Simulation summary

B2NP (R3m) by LDA => electron effective mass 0.40 electron masses
monoclinic InSe (No. 12), ultrathin sheet, 1-layer slab by LDA => electron effective mass 0.31 electron masses
Al4AsP3O16 (I-4) by GGA-PBEsol => electron effective mass 0.89 electron masses
Na₂Li₄MnCl₈ (No. 139) by r2SCAN+rVV10 (remark: doubtful) => electron effective mass 4.27 electron masses
ordered GeS₀.₅Se₀.₅ (No. 11), ultrathin sheet, 2-layer by LDA => electron effective mass 0.24 electron masses
ordered Hf₀.₅Ti₀.₅S₂ (No. 10), ultrathin sheet, 1-layer slab by r2SCAN+D3(BJ) (remark: doubtful) => electron effective mass 0.46 electron masses
Sn₂SbS₂I₃ (No. 36) by rev-vdW-DF2 => electron effective mass 0.25 electron masses
Ca₂ScVO₆ (No. 87) by LAK => electron effective mass 1.16 electron masses